{"compound": "transformation of Ta(O)(OH)2(OTa(O)(OH)2) into Ta(O)F(OH)2 and Ta(O)(OH)3 by reaction with HF under aqueous conditions", "system": "1 M undissociated species in pure water, implicit solvent only", "method": "PBE0-D3(BJ)/SMD//B3LYP-D4", "remark": "checked against only a few measurements; the continuum hydrates HF too weakly", "ΔG_rxn at 25 °C [kJ/mol]": -24.6}
{"compound": "aqueous reaction with reactants CH3C(O)OOH and GeHF2(SiH3) and products CH3COOH and GeHF2(OSiH3)", "system": "1 M undissociated species in pure water, implicit solvent only", "method": "PBE0-D3(BJ)/SMD//B3LYP-D4", "remark": "checked against only a few measurements", "ΔG_rxn at 25 °C [kJ/mol]": -422.7}
{"compound": "aqueous-phase reaction between Si(OH)3(NHCH3) and H3PO4 giving Si(OH)3(OP(O)(OH)2) and CH3(NH2)", "system": "1 M undissociated species in pure water, implicit solvent only", "method": "LC-ωPBE-D3(BJ)/SMD//B3LYP-D4", "remark": "checked against only a few measurements", "ΔG_rxn at 25 °C [kJ/mol]": -42.0}
{"compound": "the aqueous reaction HOCl + Si(OH)2(GeH3)2 → HCl + Si(OH)2(GeH3)(OGeH3)", "system": "undissociated molecules at 1 mol/L in pure water, no explicit solvent", "method": "DLPNO-CCSD(T)/CBS//B3LYP-D4 plus ωB97M-V/SMD solvation", "remark": "checked against only a few measurements", "ΔG_rxn at 25 °C [kJ/mol]": -386.3}
{"compound": "aqueous reaction with reactants H3PO4 and SiH3(OSiH3) and products P(O)(OH)2(OSiH3) and SiH3(OH)", "system": "1 M undissociated species in pure water, implicit solvent only", "method": "DLPNO-CCSD(T)/CBS//B3LYP-D4 plus ωB97M-V/SMD solvation", "remark": "checked against only a few measurements", "ΔG_rxn at 25 °C [kJ/mol]": 8.5}
{"compound": "the aqueous reaction CH3C(O)OOH + SiH(GeH3)(SiH3)2 → CH3COOH + SiH(SiH3)2(OGeH3)", "system": "undissociated molecules at 1 mol/L in pure water, no explicit solvent", "method": "ωB97M-V/SMD//B3LYP-D4", "remark": "checked against only a few measurements", "ΔG_rxn at 25 °C [kJ/mol]": -406.9, "ΔE_rxn (electronic) [kJ/mol]": -412.0}
{"compound": "aqueous reaction with reactants Cl2 and Ga(OH)2(AsH2)(H2O) and products AsH2Cl and GaCl(OH)2(H2O)", "system": "1 M undissociated species in pure water, implicit solvent only", "method": "r2SCAN-D4/SMD//B3LYP-D4", "remark": "checked against only a few measurements", "ΔG_rxn at 25 °C [kJ/mol]": -277.8}
{"compound": "aqueous reaction H3PO4 + Ti(OH)3(OSi(OH)3) → Si(OH)3(OP(O)(OH)2) + Ti(OH)4", "system": "1 M undissociated species in pure water, implicit solvent only", "method": "LC-ωPBE-D3(BJ)/SMD//B3LYP-D4", "remark": "checked against only a few measurements", "ΔG_rxn at 25 °C [kJ/mol]": 10.4}
{"compound": "step Si(OH)(NH2)2(N(SiH3)2) + H2O → Si(OH)2(NH2)2 + SiH3(NHSiH3) in aqueous medium", "system": "1 M undissociated species in pure water, implicit solvent only", "method": "ωB97M-V/SMD//B3LYP-D4", "remark": "checked against only a few measurements", "ΔG_rxn at 25 °C [kJ/mol]": -39.5, "ΔE_rxn (electronic) [kJ/mol]": -18.7}
{"compound": "aqueous reaction HOOCCOOH + Zn(OH)(OSn(OH)3)(H2O)2 → Zn(OH)(OC(O)(C(O)(OH)))(H2O)2 + Sn(OH)4", "system": "1 M undissociated species in pure water, implicit solvent only", "method": "DLPNO-CCSD(T)/CBS//B3LYP-D4 plus ωB97M-V/SMD solvation", "remark": "checked against only a few measurements", "ΔG_rxn at 25 °C [kJ/mol]": -65.9}
{"compound": "aqueous reaction with reactants CH3C(O)OOH and SiH(GeH3)3 and products CH3COOH and Si(OH)(GeH3)3", "system": "1 M undissociated species in pure water, implicit solvent only", "method": "r2SCAN-D4/SMD//B3LYP-D4", "remark": "checked against only a few measurements", "ΔG_rxn at 25 °C [kJ/mol]": -386.9}
{"compound": "aqueous reaction with reactants SiF3(NH2) and H2O and products NH3 and SiF3(OH)", "system": "1 M undissociated species in pure water, implicit solvent only", "method": "ωB97M-V/C-PCM//B3LYP-D4", "remark": "checked against only a few measurements", "ΔG_rxn at 25 °C [kJ/mol]": -37.5}
{"compound": "aqueous reaction with reactants Si(OH)3(CH3) and S(O)2(OH)(OOH) and products Si(OH)3(OCH3) and H2SO4", "system": "1 M undissociated species in pure water, implicit solvent only", "method": "ωB97M-V/C-PCM//B3LYP-D4", "remark": "checked against only a few measurements", "ΔG_rxn at 25 °C [kJ/mol]": -350.0}
{"compound": "the aqueous reaction H3PO4 + Hf(OH)3(NHHf(OH)3) → P(O)(OH)2(OHf(OH)3) + Hf(OH)3(NH2)", "system": "undissociated molecules at 1 mol/L in pure water, no explicit solvent", "method": "PBE0-D3(BJ)/SMD//B3LYP-D4", "remark": "checked against only a few measurements", "ΔG_rxn at 25 °C [kJ/mol]": -81.0}
{"compound": "aqueous reaction H3PO4 + Ga(OH)2(OGaF(OH)(H2O))(H2O) → P(O)(OH)2(OGaF(OH)(H2O)) + Ga(OH)3(H2O)", "system": "1 M undissociated species in pure water, implicit solvent only", "method": "ωB97M-V/C-PCM//B3LYP-D4", "remark": "checked against only a few measurements", "ΔG_rxn at 25 °C [kJ/mol]": 5.3}
{"compound": "aqueous reaction with reactants HF and Si(OH)(SiH3)3 and products SiF(SiH3)3 and H2O", "system": "1 M undissociated species in pure water, implicit solvent only", "method": "LC-ωPBE-D3(BJ)/SMD//B3LYP-D4", "remark": "checked against only a few measurements; the continuum hydrates HF too weakly", "ΔG_rxn at 25 °C [kJ/mol]": -29.7}